{"compound": "BiO6PbSb", "space_group": "P312, #149", "method": "AM05", "energy of mixing from PbSb2O6 and PbBi2O6 in the P-31m structure [meV/atom]": 4.266}